DFT results

Compound, Case, Method, Remark, Quadrupole coupling C_Q of ¹⁷O [MHz]
a-InGaZnO₄ obtained at a quenching rate of 270 K ps⁻¹, "O atom (bonded to 2 Ga; 2.62 Å from the defect) at interstitial H (charge +1; as a hydroxyl; nearest metals Zn at 2.5 Å, In at 2.8 Å, In at 2.8 Å, Ga at 3.0 Å and In at 3.1 Å)", HSE06 on r2SCAN geometries, such values missed their lab check; a learned potential made the glass, 5.00